DFT results

Calculations on Au1 Ga1 O2 (space group P4mm, tetragonal) with PBE+D3(BJ) yield a theoretical density of 9.373 g cm⁻³, an average nearest-neighbor distance of 2.068 Å, a lattice constant a of 3.776 Å, a lattice parameter c of 3.711 Å and a mean bond length between the Ga site and its 4 nearest neighbours of 1.903 Å.
Calculations on WMoS2Se2 (space group P-6m2) with GFN1-xTB (tight binding) yield a minimum optical phonon frequency ω_min at the Γ point (imaginary modes negative) of 20.19 cm-1.
With HSE06@PBE, we obtain for a two-dimensional crystal of Ge1 Se1 Sn1 Te1 (remark: doubtful) an E_vac − E_VBM of 4.87 eV.
Calculations on Sr2ZrRuO6 (space group I4/m) (-4.5% biaxial strain in the (001) plane) with r2SCAN+rVV10 yield a spin polarization P close to the Fermi level of -100 % and a maximum spin magnetic moment on a single atom of 1.444 μB.
With MACE-MPA-0 (machine-learned potential), we obtain for In1 O6 P1 Pb2 (space group P4/mmm, tetragonal) a minimum optical phonon frequency ω_min at the Γ point (imaginary modes negative) of -576.0 cm-1.
With TPSS, we obtain for GaTaO4 (space group C2) (remark: doubtful: it includes the strain energy of another functional's geometry) a formation energy of -2.30 eV atom⁻¹.
With LAK, we obtain for a two-dimensional crystal of boron antimonide (remark: without LO-TO splitting) a highest optical phonon frequency at Γ of 725 cm-1.
Calculations on Al1 Co1 Nb1 Ru1 (space group P4mm, tetragonal) with SevenNet-0 (machine-learned potential) (remark: doubtful: it relaxed to a cell whose proportions differ from the given one's by over 8%) yield a minimum optical phonon frequency ω_min at the Γ point (imaginary modes negative) of 88.49 cm-1.